{"formula": "zinc-blende boron phosphide", "case": "S_P, q = +1", "xc": "r2SCAN meta-GGA", "S off-site displacement Δr [Å]": 0.00}
{"formula": "gallium arsenide", "case": "S_As, q = +1", "xc": "r2SCAN meta-GGA", "S off-site displacement Δr [Å]": 0.00}
{"formula": "zinc oxide", "case": "S_O, charge state q = 0", "xc": "r2SCAN meta-GGA", "S off-site displacement Δr [Å]": 0.03}
{"formula": "zinc-blende GaP", "sg": "F-43m", "case": "S on P's site, charge +1", "xc": "r2SCAN meta-GGA", "S off-site displacement Δr [Å]": 0.00}
{"formula": "ZnInGaO4", "sg": "R3m", "case": "S on O's site, ordered model, (1 Ga + 3 Zn)-coordinated O site, neutral", "xc": "r2SCAN meta-GGA", "S off-site displacement Δr [Å]": 0.21}
{"formula": "germanium", "case": "S_Ge, charge state q = 0", "xc": "r2SCAN meta-GGA", "remark": "rough, as its electronic state depends on the k-points", "S off-site displacement Δr [Å]": 0.03}
{"formula": "C", "sg": "Fd-3m", "case": "S on C's site, charge +2", "xc": "r2SCAN meta-GGA", "S off-site displacement Δr [Å]": 0.00}